Within PBEsol on HSE06 geometries, an interstitial Rh atom in 4H-SiC (4H phase, S = 1/2 center with net charge 0 e, local symmetry close to C1) is found to have a net spin magnetization summed over all C sites of 0.62 electrons, a net spin magnetization summed over all Rh sites of 0.21 electrons and a net spin magnetization summed over all Si sites of 0.16 electrons.